Simulation summary

| crystal | functional | remark | reaction enthalpy at 298 K [kJ/mol] |
|---|---|---|---|
| gas-phase reaction SiH3Br → SiHBr + H2 | r²SCAN-D4//PBE0-D3(BJ) | not checked against measurements | 204.5 |